crystal	symmetry	case	functional	remark	result
Zr₂Ir₃In₂	R-3m	Pt_Ir (11-fold site), with 16.7% platinum	r²SCAN	-	DOS within ~0.4 eV of EF 0.342 states/eV per atom
BST50	P4mm	-	GGA-PBEsol	-	atomic volume 12 Å3/atom
K2PtI3Br	Amm2	-	LDA	doubtful: it includes the strain energy of another functional's geometry	alloy formation enthalpy from the P4/mmm parent compounds K₂PtBr₄ and K₂PtI₄ 1.137 meV atom⁻¹
MgCuIn₄	I4/mcm	Ag_Mg, 1 out of 4	GGA-PBEsol	-	substitution energy 0.1 eV
ZnCd₃STe₃	R3m	-	Stillinger-Weber (force field)	-	transverse acoustic velocity vT in polycrystalline form 2.012 km s⁻¹; θD^el 215.2 K
Hf₅In(10-10)	P-62m	4.7 Å slab	r²SCAN	-	E_vac − EF 3.5 eV
cadmium oxide(110)	I4/m	12.8 Å slab	HISS	-	electron affinity χ 4.2 eV
PtZn₃	C2/m	neutral Vac_Zn (site 1 of 3), 32-atom supercell	r²SCAN	-	average displacement of first-nearest-neighbor atoms away from the defect site -0.050 angstrom; maximum change in position of a host atom 0.148 angstrom